Computed values

Compound	Symmetry	System	Method	Result
lithium actinium indium selenide (Li2AcInSe4)	Ama2	-	DD-RSH-CAM with spin-orbit coupling	calculated band gap 3.27 eV
pyrochlore Tl2Rh2O7	-	-	r²SCAN	net magnetic moment 0.18 μB/atom
RbCa23BiZr3O32	Fmm2	-	r²SCAN0	net magnetic moment 0.00 μB/atom
rubidium copper zinc telluride (RbCuZnTe2)	I-4m2	-	HSE06 with spin-orbit coupling	excess of the least direct gap over the band gap by HSE06 with spin-orbit coupling 0.00 eV; narrowing of HSE06's band gap by spin-orbit coupling 0.24 eV
rhodium antimonide (Rh2Sb)	Fm-3m	-	r²SCAN	formation energy -0.36 eV/atom
Ni(NO3)2	P2_1/c	(10-1) surface plane	r²SCAN+U	surface energy 0.36 J/m2
orthorhombic antiperovskite Sr3SiO	-	(120) surface plane	r²SCAN+rVV10	surface energy 0.92 J/m2
KGdF4	Pnma	-	r²SCAN	formation energy -3.98 eV/atom